First-principles data

* In4NAs3 (P3m1), +2% uniaxial strain along [0001]: v2-sregTM electronic density of states near the Fermi level (within about 0.2 eV) 0.100 states/eV per atom
* orthorhombic TiCr2NbO8 (C222, #21): r2SCAN meta-GGA V/N 11.4 Å^3/atom
* cubic RhBiS (P2_13, #198), under an applied pressure of 3 GPa: r2SCAN meta-GGA calculated minimum direct band gap 0.969 eV
* triclinic WSBr2I2 (P1, #1): DFT-LDA hole effective mass (harmonic mean over directions) 2.467 m0